DFT results

At the PBEsol level, a (100) slab of TiGeSb in P4/nmm (3.7 Å thick film) shows a surface formation energy of 1.29 J/m^2.
According to r2SCAN, a (110) slab of TiGeSi in Fdd2 (8.5 Å thick film) has a surface formation energy of 1.60 J/m^2.
According to rev-vdW-DF2, a (11-20) slab of ZnSnAsSb in R3m (8.5 Å thick film) (remark: doubtful: it includes the strain energy of another functional's geometry) has a surface formation energy of 0.56 J/m^2.
At the PBEsol level, a (10-10) slab of δ′-NbN in P6_3/mmc (5.1 Å thick film) shows a surface formation energy of 2.48 J/m^2.
At the PET-MAD-S 1.6 (machine-learned potential) level, a (100) slab of ScNbB2 in Pmn2_1 (7.9 Å thick film) shows a surface formation energy of 2.88 J/m^2.
At the PET-OMat-S (machine-learned potential) level, the (110) surface of AlN in F-43m (18.5 Å film) shows a surface formation energy of 2.30 J/m^2.
According to PBE+D3(BJ), a (11-20) slab of NiAs-type AlAs (9.4 Å thick film) (remark: doubtful: it includes the strain energy of another functional's geometry) has a surface formation energy of 1.10 J/m^2.
According to PBE, a (11-20) slab of HfZrCN in R3m (4.9 Å thick film) (remark: doubtful: it includes the strain energy of another functional's geometry) has a surface formation energy of 3.26 J/m^2.
According to WC, a (100) slab of orthorhombic PbCl2 (7.5 Å thick film) (remark: doubtful: it includes the strain energy of another functional's geometry) has a surface formation energy of 0.59 J/m^2.
According to PET-OMAD-S (machine-learned potential), a (11-20) slab of Ge5Si2C in P3m1 (7.5 Å thick film) has a surface formation energy of 0.91 J/m^2.
According to LDA, the (100) surface of TiNiSi2 in Pmn21 (5.7 Å film) has a surface formation energy of 1.84 J/m^2.
According to MACE-MPA-0 (machine-learned potential), the (100) surface of BaNi2P2 in I4/mmm (7.9 Å film) has a surface formation energy of 0.86 J/m^2.
At the SevenNet-0+D3(BJ) (machine-learned potential) level, a (11-20) slab of ordered Ga0.5Al0.5Sb in P3m1 (8.7 Å thick film) shows a surface formation energy of 0.57 J/m^2.
At the PBEsol level, a (10-10) slab of L11 NiCu (4.3 Å thick film) shows a surface formation energy of 2.31 J/m^2.
At the PBEsol level, the (010) surface of AlBN2 in Cm (5.3 Å film) shows a surface formation energy of 1.94 J/m^2.
According to SevenNet-l3i5 (machine-learned potential), a (11-20) slab of Si3CGe2 in P3m1 (7.3 Å thick film) has a surface formation energy of 0.53 J/m^2.
According to PET-OMat-S (machine-learned potential), the (11-20) surface of GaAl3Sb4 in R3m (11.0 Å film) has a surface formation energy of 0.52 J/m^2.
At the PBEsol+U level, a (100) slab of TiSnO4 in Pmn2_1 (4.6 Å thick film) (remark: doubtful: it includes the strain energy of another functional's geometry) shows a surface formation energy of 2.12 J/m^2.
At the r2SCAN level, a (001) slab of rock salt HfN in Fm-3m (4.5 Å thick film) (remark: doubtful: it includes the strain energy of another functional's geometry) shows a surface formation energy of 1.67 J/m^2.
At the r2SCAN level, a (100) slab of Ti3MoN2 in Imm2 (4.1 Å thick film) shows a surface formation energy of 1.86 J/m^2.
According to optB88-vdW, the (100) surface of TaMo in Cmmm (11.2 Å film) (remark: doubtful: it includes the strain energy of another functional's geometry) has a surface formation energy of 3.39 J/m^2.
At the PBEsol level, a (010) slab of TaPtAl2 in Pmc2_1 (17.0 Å thick film) shows a surface formation energy of 2.50 J/m^2.
At the PBEsol level, a (110) slab of CsYHgSe3 in Cmcm (8.1 Å thick film) shows a surface formation energy of 0.35 J/m^2.
At the PBEsol level, the (10-10) surface of Li5Bi in R32 (4.5 Å film) (remark: doubtful: it includes the strain energy of another functional's geometry) shows a surface formation energy of 0.57 J/m^2.